Computed values

At the optB88-vdW level, the (010) surface of Sr3P4 (Fdd2) (8.6 Å film) shows an ionization energy of 3.38 eV.
At the GGA-PBE level, a (10-10) slab of intermetallic RuNi (R-3m) (6.1 Å thick film) shows a work function of 4.78 eV.
According to r²SCAN, a (110) slab of lead metastannate (Cmcm) (9.3 Å thick film) has a mean distance to the nearest neighbour of 2.090 Å, a distance between the film's outermost nuclei of 8.083 Å and a shortest distance between two atoms of 1.958 Å.
At the r²SCAN+rVV10 level, a (11-20) slab of HCdOCl (P63mc) (3.7 Å thick film) shows a computed band gap of 4.00 eV.
According to GGA-PBE, Ba2HfPbO6 (P4/mmm) has a volume of 15.6 Å³/atom.
According to PBE+D3(BJ), neutral V_Ag in intermetallic AlAg3 (Pm-3m) (32-atom host supercell, Al-rich regime) (remark: doubtful: it includes the strain energy of another functional's geometry) has a formation energy of 1.16 eV.
At the GGA-PBEsol level, Sr3GaN3 (P63/m) shows a lattice constant a of 7.518 Å, a lattice constant c of 5.371 Å, a density of 4.732 g/cm³, a mean distance to the nearest neighbour of 2.176 Å and a shortest distance between two atoms of 1.907 Å. Experiment gives it a = 7.584, c = 5.41 Å (hexagonal, 235 K) and a density of 4.616 g/cm³ (hexagonal, 235 K, X-ray density).
At the PBE0@PBE level, a 2D form of delta-gallium selenide (1-layer) shows an electron affinity of 3.12 eV. When GaSe (phase not stated) is measured, the electron affinity is 3.35 eV.